Computed values

common salt in #225 ((110)[1$\bar{1}$0] shear loading, all other σ$_{ij}$ = 0) was studied in DFT-r2SCAN, where its distance between the Na-Cl neighbours that the load stretches most (at 0% shear strain) equals 2.799 Å, its distance between the Na-Cl neighbours that the load stretches most (at 1.4% shear strain) equals 2.819 Å, its distance between the Na-Cl neighbours that the load stretches most (at 3.5% shear strain) equals 2.853 Å, its distance between the Na-Cl neighbours that the load stretches most (at 7% shear strain) equals 2.913 Å, its distance between the Na-Cl neighbours that the load stretches most (at 10.5% shear strain) equals 2.982 Å and its distance between the Na-Cl neighbours that the load stretches most (at 14% shear strain) equals 3.056 Å. Within PW6B95-D3(BJ)//ωB97X-D3(BJ), the product complex of the gas-phase ligand exchange RhCl3 + SiH2I2 → RhCl2I + SiH2ClI (singlet) (remark: not checked against measurements; a ground state's spin is unsure) is found to have an enthalpy at 298 K relative to the separated reactants of -166.5 kJ/mol. Within r²SCAN+rVV10, the reaction S-S + CH3OH → S-OCH3 + H-S of one molecule with one S-S bond in GeS$_2$ in non-crystalline form (at one 2.06 Å bond picked for a low product, with the attacked S bonded to 1 S and 1 Ge, and the leaving S to 1 S and 1 Ge at an angle of 95° to the bond, with the molecule beside it, before it reacts) (remark: a learned potential made the glass) is found to have a Bader charge of the attacked S of -0.28 e, a Bader charge of the leaving S of -0.34 e, a Bader charge of the molecule's O of -1.17 e and a Bader charge of the transferred H of 0.60 e. Within DFT-r2SCAN, Mo on the Si site at the (011) twin boundary in MnP-type NiSi (solute concentration at the boundary of 1 atom/0.66 nm²) (remark: not checked against measurements) is found to have a segregation energy from a substitutional site in bulk NiSi (negative if bound) (most stable site) of -0.02 eV. Within r²SCAN on HSE06 geometries, beryllium substituting for boron neighboring a missing nitrogen atom in hexagonal boron nitride (at the measured lattice, charge +1, spin 1/2, about Cs symmetry, nucleus: B with 3 N at 1.43 to 1.48 Å, 2.39 Å from the atom with the most spin, mean of 2 alike) (remark: this charge is never the stable one) is found to have a quadrupole coupling eQVzz/h of ¹¹B of 3.60 MHz and a net spin on the atom (in its Voronoi cell) of 0.012 electrons. Within B3LYP-D4/C-PCM, the intermediate in the aqueous cleavage of the Si-O bond of SiF-O at a corner of the cube Si8O12, whose other corners bear H (a cluster model of SiO2) by H3PO4 (3 further explicit waters, etchant at 1 mol/L, associative path; at this point: adduct) is found to have a Si-O distance (bond to the leaving group) of 1.648 Å. an extra Mn atom in organosilicate glass (SiCOH) with CH$_2$ as a quarter of its bridges (defect charge +1, E$_F$ at mid-gap, mean over cells (lowest-energy site in each)) was studied in HSE06 on r²SCAN geometries (remark: not checked against measurements; the glass is a bond-switching model), where its solution energy (against a free Mn atom) equals -0.48 eV. Within rev-vdW-DF2, the band of the symmetric B-Cl stretch of Cl bonded to B (mixed with the motion of the slab's own bonds; Si-B stretch of B bonded to two Cl and Si; the lower in wavenumber of 2 such; one mode per cell) at the reacting site after the step BCl3(g) → BCl2* + Cl* (at two bonded surface atoms (bare Si and bare Si)) on Si(110) slab with H atoms on the remaining surface sites (cell area 1.3 nm²) (remark: the product may have lower forms) is found to have a mean length of the stretching bonds of 1.755 Å.